DFT results

According to LDA, demicheleite-(Cl) (BiSCl) [Pnma, orthorhombic] (ε_biax = -1% in the (001) plane) has a direction-averaged hole mass mh (harmonic mean) of 0.624 mₑ.

According to PBEsol, Fe2PtNi5 [Pmmm, orthorhombic] (ε_biax = -3% in the (001) plane) has an electronic density of states near the Fermi level (within about 0.2 eV) of 0.800 states/eV per atom, a spin polarization near the Fermi level of -56.64 % and a maximum spin magnetic moment on a single atom of 2.896 Bohr magnetons.